Computed values

Formula; Symmetry; Method; Remark; top zone-centre optical mode [cm^-1]
Sc2Rh4Cu2B; I4/mmm; hybrid DFT (HSE06); without LO-TO splitting; 607